Simulation summary

Q: What does the study of adsorption in HSE06 (starting from r2SCAN's structures) give for the (001) surface of Mg13Ni4VO18 (space group P4/nmm)?
A: The E_ads of CO (HSE06) is -1.09 eV, the E_ads of H₂O (HSE06) is -0.54 eV and the E_ads(CO) − E_ads(H₂O) (HSE06) is -0.55 eV.

Q: What does r²SCAN give for Os₃SiTi₂ (space group Cmmm)?
A: The magnetic moment is 0.0 μB/atom.

Task: estimate the PET-MAD, on structures that it relaxed and DFT didn't result for the (110) face of BiLi₂Rh (space group F4̄3m) (remark: on (110), with the saddle 1.01 eV below the gas).
Answer: Ea(H₂O(g) dissociative adsorption, MLIP//MLIP) 0.00 eV

Q: What does r²SCAN give for the (0001) face of K₂S₆Sc₆Se₃ (space group P3̄1m)?
A: The γ_surf is 0.3 J/m^2.

Q: What does r2SCAN+U give for AgCu₁₆La₇O₃₂ (space group P2)?
A: The formation energy from the elements is -1.7 eV/atom.

Q: What does r²SCAN give for KNb8O14 (space group C2/m)?
A: The formation energy from the elements is -2.7 eV/atom.

Task: estimate the r²SCAN result for the (130) face of In₂MgRh (space group Cmcm).
Answer: γ_surf 0.9 J/m^2

Q: What does r²SCAN give for BaIr4Bi12 (space group Im-3)?
A: The incompressibility is 82 GPa.

Q: What does r²SCAN give for CaK₃Mn₄O₁₆SrY₃ (space group P1̄)?
A: The shear modulus G is 64 GPa and the elastic modulus is 162 GPa.

Q: What does r²SCAN give for TeV₇ (space group Pm3̄)?
A: The shear modulus G is 95 GPa and the elastic modulus is 242 GPa.

Q: What does r2SCAN+U give for MnO₁₂P₃Ta (space group R3̄)?
A: The density ρ is 3.93 g/cc and the decomposition energy ΔEd (compound minus competing phases) is -3 meV/atom.

Q: What does r²SCAN give for the (100) face of Nb₂O₇Sn₂ (space group Iba2)?
A: The γ_surf is 0.1 J/m^2.

Q: What does r²SCAN give for F₆K₂Os (space group P3̄m1)?
A: The formation energy from the elements is -2.5 eV/atom.

Task: estimate the HSE06 with spin-orbit coupling result for SiBCP (space group P3m1).
Answer: difference between the direct and fundamental band gaps (HSE06+SOC) 1.99 eV and Eg(HSE06) − Eg(HSE06+SOC) 0.02 eV

Task: estimate the r²SCAN result for Fe₆Sn₂₃ (space group Fm3̄m).
Answer: magnetic moment 0.0 μB/atom

Task: estimate the r2SCAN+rVV10 result for Ca₃O₆Te (space group Ia3̄) (treated as non-magnetic).
Answer: density ρ 4.14 g/cc and cohesive energy 5.20 eV/atom

Q: What does r²SCAN give for CsTa14W2Si16N40 (space group C2) (remark: the magnetic order is undecided)?
A: The maximum on-site magnetic moment is 0.05 μB, the magnetic polarization J is 0.03 T and the magnitude of the spin polarization at the Fermi level is 50 %.

Task: estimate the PBEsol result for BeCo₃U₂ (space group P6₃/mmc).
Answer: average volume per atom 13 Å3/atom

Q: What does r2SCAN+U+rVV10 give for HO₅TiV (space group P2₁/c)?
A: The average volume per atom is 11 Å3/atom.

Task: estimate the r²SCAN result for Co₂FeMn (space group P4/mmm).
Answer: average volume per atom 12 Å3/atom

Q: What does spin-polarised G₀W₀@HSE06 give for AsNiO₇Tc (space group P3̄) (start: HSE06)?
A: The separation between the conduction band edge and the lowest unoccupied d level in G₀W₀ starting from HSE06 is 0.00 eV.

Q: What does HSE06+D3 give for Se₂TlY (space group R3̄m)?
A: The average volume per atom is 28 Å3/atom.

Q: What does r²SCAN give for AlO₃Pm (space group R3̄c)?
A: The average volume per atom is 10 Å3/atom.

Q: What does r2SCAN+rVV10 give for the (101̄1) face of STe (space group P3₂21)?
A: The γ_surf is 0.3 J/m^2.

Task: estimate the r2SCAN+rVV10 result for CaLu2ZrSeS5 (space group P1).
Answer: incompressibility 47 GPa

Q: What does r²SCAN give for K₃Sb₄Y₃ (space group I4̄3d)?
A: The density ρ is 3.90 g/cc, the decomposition energy ΔEd (compound minus competing phases) is 446 meV/atom and the cohesive energy is 3.13 eV/atom.

Task: estimate the r2SCAN+U+rVV10 result for CoHO₃P (space group R3̄) (remark: the magnetic order is undecided).
Answer: magnetic moment 0.0 μB/atom

Q: What does r²SCAN give for Hf₄O₁₂Rb₄Sn (space group P3̄m1)?
A: The ionisation energy of a hydrogen-like donor is 117.5 meV, the effective donor Bohr radius aD is 5.3 angstrom and the effective static dielectric constant seen by a point charge is 12.0.

Q: What does HSE06 give for TlGeAsO6 (space group P312)?
A: The calculated minimum direct band gap is 2.75 eV and the calculated band gap with SOC is 2.37 eV.

Q: What does the study of a defect in HSE06 (with r2SCAN's lattice and size correction) give for Br substituting for Se in BeSe (space group R3m)?
A: The HSE06 bromine donor ionization energy is 0.61 eV, the defect acceptor charge transition level (CTL) relative to EV from the HSE06 hybrid functional is 3.19 eV and the HSE06 energy separation between the deepest defect level and the nearest band edge is 0.61 eV.

Task: estimate the HSE06, as a correction to r2SCAN+rVV10 result for the (011̄5) face of Li₆MgTe₄ (space group R3̄m).
Answer: ionisation potential at the HSE06 level 4.80 eV and electron affinity (EA) from the HSE06 hybrid functional 1.88 eV

Task: estimate the r²SCAN result for VZn2Al (space group P4/mmm).
Answer: formation energy from the elements -0.2 eV/atom